First-principles data

| crystal | symmetry | case | functional | remark | result |
|---|---|---|---|---|---|
| AlN | - | iron atom occupying an aluminum lattice site (FeAl), spin magnetic moments of 5 and 4 μB in charge states 0 and -1, respectively | r2SCAN meta-GGA | such values missed their lab check | PL FWHM (0 K, electron capture, initial charge 0) 0.55 eV; 0 K emission peak width (FWHM) for capture of a VBM hole by the -1 charge state 0.56 eV |
| wurtzite GaN | P63mc | Ge on Ga's site next to Mn on Ga's site, net spin 3 μB at charge +2 and 4 μB at charge +1 | HISS | the pair isn't bound at some charges; such values missed their lab check | PL FWHM (0 K, electron capture, initial charge +2) 0.52 eV |
| baddeleyite (ZrO2) | - | iridium atom occupying a zirconium lattice site (IrZr), spin magnetic moments of 1 and 0 μB in charge states 0 and -1, respectively | DD-r2SCAN | such values missed their lab check | PL FWHM (0 K, electron capture, initial charge 0) 0.52 eV |
| monoclinic HfO2 | - | hydrogen–titanium defect pair (H_i–Ti_Hf), spin-polarized, total moment 0 μB at charge state +1 and 1 μB at charge state 0, not the lowest-energy structure but a metastable one at charge state +1 | DD-r2SCAN | the host also self-traps holes; such values missed their lab check | 0 K emission peak width (FWHM) for capture of a VBM hole by the 0 charge state 0.56 eV |
| 4H-SiC | - | titanium–beryllium defect pair (TiSi–BeSi), on a hexagonal Si lattice site and a quasi-cubic Si lattice site, respectively, total spin moment 1 μB in the -1 charge state and 0 μB in the -2 charge state | DD-r2SCAN | such values missed their lab check | PL FWHM (0 K, electron capture, initial charge -1) 0.54 eV |
| diamond cubic Si | Fd-3m | Ga on Si's site next to Ga on Si's site, net spin 0 μB at charge 0 and 1 μB at charge -1 | HISS | such values missed their lab check | PL FWHM (0 K, electron capture, initial charge 0) 0.19 eV; 0 K emission peak width (FWHM) for capture of a VBM hole by the -1 charge state 0.15 eV |
| α-Al2O3 | R-3c | Te on O's site, net spin 0 μB at charge +2 and 1 μB at charge +1 | r2SCAN meta-GGA | such values missed their lab check | PL FWHM (0 K, electron capture, initial charge +2) 0.76 eV; 0 K emission peak width (FWHM) for capture of a VBM hole by the +1 charge state 0.65 eV |